DFT results

Al replacing Mo at the (112)[1-10] STGB in C11b MoSi2, solute at the most compressed Mo site of the GB, 1 atom per 0.82 nm² by DFT (r2SCAN) (remark: not checked against measurements; the solute relaxes over 1 Å off that site) -> segregation energy E_seg (zero: solute substituting in bulk MoSi2, negative: bound) -0.79 eV